Simulation summary

Crystal; Space group; Case; Theory; Remark; Result
Pt₆Al₈Si; #148; -; HSE06 hybrid DFT; -; volume per atom 15.8 A^3/atom
Ir₁₀CuPd; #187; -; MACE-MPA-0 (machine-learned potential); without LO-TO splitting; top zone-centre optical mode 209 cm^-1
PdHgIn₄; #166; -; DFT (PBEsol); -; volume per atom 23.8 A^3/atom
In2GaAlN4; Imm2; -; r2SCAN meta-GGA; -; theoretical minimum vertical band gap 0.926 eV
B2 VRu; #221; -; WC; -; "electronic density of states near the Fermi level (within about 0.2 eV) 1.662 states/eV per atom; mean carrier speed at the Fermi energy 3.020 10⁵ m/s"
L12-ordered Au₃Cu; -; ε_biax = +2% in the (110) plane; EAM (force field); -; "E_strain 7.155 meV/atom; half-trace of the in-plane stress tensor (compression negative) 3.596 GPa"
LaPtIn₄Ga₂; #123; ε_biax = +3% in the (001) plane; r2SCAN meta-GGA; -; "lattice parameter a 4.730 Å; unit-cell edge length c 8.434 Å; theoretical density 8.209 g/cc; average distance from each atom to its closest neighbor 2.790 Å; minimum distance from Ga to its nearest neighbors 2.391 Å; longest Ga–X distance (X = first-shell neighbor) 2.391 Å"
MnIr₈; #139; -; DFT (PBEsol); -; "polycrystalline transverse sound velocity 3.297 km/s; elastic-constant Debye temperature TD 453.8 K"
Co₂PdFe₄; #107; ε_biax = +0.8% in the (110) plane; MACE-MPA-0 (machine-learned potential); -; volume per atom 12.5 A^3/atom
NiPd3Au3Al; C222; -; DFT (PBEsol); -; volume per atom 14.8 A^3/atom
Ba₂Zn₂Sn; #15; -; HSE06 hybrid DFT; -; volume per atom 31.2 A^3/atom
In₃AsS₃; #11; -; PET-MAD-S 1.6 (machine-learned potential); -; lowest Γ-point phonon frequency excluding acoustic modes (imaginary reported as negative) 38.35 cm^-1